r2SCAN gives Al$_2$Pd$_2$La (space group P4/nmm) (structure optimized with r2SCAN) a mean Fermi velocity v$_F$ of 4.86 ×10⁵ m/s.
rev-vdW-DF2//r2SCAN+rVV10 gives SiH$_3$(NiPr$_2$) adsorbed on Cl-terminated Ge(100)-(2×1) with one Cl per dimer atom (adsorbed without dissociation, 0.78/nm²) (remark: not checked against measurements; at best metastable, as a reacted form is lower in r2SCAN+rVV10) an E$_{ads}$ (negative for stable adsorption) of -0.40 eV.
r2SCAN+rVV10 predicts that a parallel bilayer of H-MoTe2 midway between AbA BcB and AbA CaC stacking (layers pressed together at 4 GPa, registry given from bottom to top, anions as capital letters) (remark: not checked against measurements) has a relative enthalpy ΔH with respect to AbA BcB stacking of 52.56 meV per unit cell and an interlayer separation measured between the facing planes of atoms of 3.257 Å.
r2SCAN+rVV10 on rev-vdW-DF2 geometries predicts that an ordered monolayer of the phosphonic acid C2H7O3P (R-PO(OH)2 → RPO3H* + ½ H2, R = ethyl) on bare (110)-oriented tungsten surface (4.04 molecules/nm², 2 per cell) (remark: this kind of calculation missed its lab check; such changes were mostly too negative) has a change in work function after coating (Δφ) of -3.12 eV.
transition-state theory on r2SCAN+rVV10 gives methoxo(methyl)bis(methylcyclopentadienyl)hafnium adsorbed on a full inhibitor layer of aniline (bound by aniline → C6H6N* + ½ H2; 1.9 per nm²) on bare Ru(0001) (1.57 nm² cell, gas at 10 Pa) (remark: not checked against measurements; with estimated vibrations) a log10 of the equilibrium fractional coverage by the intact molecule at 250 °C, ignoring reactions of -5.1.
r2SCAN gives a free-standing 0.84 nm thick (001) film of NiSi (space group Pnma) (12 atomic layers, both faces Si-terminated and cut 0.59 Å above the next Ni layer, with 5.9 Cl atoms/nm² adsorbed in an ordered layer on the top face) (remark: this method missed its lab check on elements' work functions) a (Φ$_{top}$ + Φ$_{bottom}$)/2 of 4.86 eV.
transition-state theory with Eckart tunneling on ωB97M-V//ωB97X-D3(BJ) predicts that the gas-phase addition of HI to WO$_2$Cl$_2$ to form WO(OH)Cl$_2$I (remark: not checked against measurements; part of the path wasn't followed, so the barrier may be higher; may be far slower at low pressure) has a log10 of the bimolecular rate constant in cm³/(molecule·s) at 100 °C (high-pressure limit) of -20.4, a log10 of the bimolecular rate constant in cm³/(molecule·s) at 200 °C (high-pressure limit) of -19.0, a log10 of the bimolecular rate constant in cm³/(molecule·s) at 300 °C (high-pressure limit) of -18.1 and a log10 of the bimolecular rate constant in cm³/(molecule·s) at 400 °C (high-pressure limit) of -17.4.
r2SCAN gives (Li, Nb)-codoped w-GaN with Li on 8.33% and Nb on 8.33% of cation sites (unstressed, disorder represented by a single Ga$_{40}$Li$_4$Nb$_4$N$_{48}$ quasirandom cell) (remark: not checked against measurements) a kt² of 1.3 %.
PBEsol predicts that the FCC Rh (111)/BCC Mo (110) (7 atomic layers)/FCC Rh (111) stack (layers given from bottom to top, coincidence supercell of 6:5:6 surface cells, strain ≤ 3%, close-packed directions rotated by 19° then 19° from one crystal to the next, leads in twin orientation) (remark: the same calculation in r2SCAN missed its lab check; an idealized interface) has a work of adhesion between the molybdenum and the upper rhodium of 5.14 J/m2.
rev-vdW-DF2 gives SiF$_4$ adsorbed on the Mo (321) facet (remark: this method missed its lab check on binding energies) a harmonic Gibbs free energy of adsorption at 10 Pa and 200 °C of 0.79 eV, a harmonic Gibbs free energy of adsorption at 10 Pa and 300 °C of 1.00 eV and a harmonic Gibbs free energy of adsorption at 10 Pa and 400 °C of 1.21 eV.
collision-limit rate theory on ωB97M-V//ωB97X-D3(BJ) gives the gas-phase conversion of RhCl(PF3)2 to Rh(CH3O)(PF3)2 via protonolysis by CH3OH with release of HCl (remark: this method missed its lab check on rates; no saddle was found, and the real rate may be far lower) a decadic logarithm of an upper limit on the probability that a collision results in reaction at 100 °C in the high-pressure limit of -10.5, a decadic logarithm of an upper limit on the probability that a collision results in reaction at 200 °C in the high-pressure limit of -8.6, a decadic logarithm of an upper limit on the probability that a collision results in reaction at 300 °C in the high-pressure limit of -7.4 and a decadic logarithm of an upper limit on the probability that a collision results in reaction at 400 °C in the high-pressure limit of -6.5.
ωB97M-V/SMD//B3LYP-D4 gives the aqueous cleavage of the Si-Ge bond of SiH2(OH)-Ge(GeH3)3 (a cluster model of SiGe) by HF2⁻ (3 further explicit waters, etchant at 1 mol/L, associative path) (remark: this method missed its lab check; ωB97M-V's barriers for Ge and SiGe are far above those from measured etch rates) a gas-phase electronic component of the free-energy barrier at 25 °C of -53.3 kJ/mol, an implicit solvation contribution to the free energy barrier at 25 °C of 42.2 kJ/mol, a ZPE contribution to ΔG‡ at 25 °C of 2.5 kJ/mol, a finite-temperature enthalpy correction to the Gibbs free energy barrier (without ZPVE) at 25 °C of -1.6 kJ/mol and an entropy term (-TΔS) of the free energy barrier at 25 °C of 61.2 kJ/mol.
r2SCAN+rVV10//rev-vdW-DF2 predicts that cyclo[CH(O)CH$_2$CH$_2$CHCHCH$_2$CH$_2$CH](ads) + O(ads) → cyclo[CCH(O)CH$_2$CH$_2$CHCHCH$_2$CH$_2$](ads) + OH(ads) on Ir(111) (remark: the same calculation in rev-vdW-DF2 missed its lab check) has an activation energy relative to the separately adsorbed reactants of 1.21 eV.
ωB97M-V//ωB97X-D3(BJ) predicts that the gas-phase ion-pair formation e⁻ + OsF → Os⁺ + F⁻ + e⁻ (remark: not checked against measurements; includes a large, rough spin-orbit shift) has a 0 K thermochemical threshold energy of 9.57 eV.
r2SCAN+rVV10 gives Cl substituting for Ni at the coincidence interface of NiAl(110) with two sheets of graphene (1.04 nm² per solute atom, 9:20 coincidence of surface unit cells, 30° in-plane rotation, strain in graphene of 0.8% and -1.2%) (remark: not checked against measurements; an idealized interface, with no sites tried inside the graphene; the solute relaxes over 1 Å off that site) a ΔE$_{seg}$ for the lowest-energy segregation site, bulk NiAl substitutional reference (negative = attractive) of -4.32 eV.
r2SCAN+rVV10 on rev-vdW-DF2 geometries predicts that an ordered monolayer of the silanetriol C8H20O3Si (O-H* + R-Si(OH)3 → O-Si(OH)2R* + H2O, R = octyl) on α-cristobalite SiO2(101) with 4.9 single silanols per nm² (2.45 molecules per nm², 1 per cell) (remark: this kind of calculation missed its lab check; such changes were mostly too negative; the silanes aren't cross-linked) has a change in work function after coating, taken as the vacuum-level step with band bending neglected of -0.01 eV.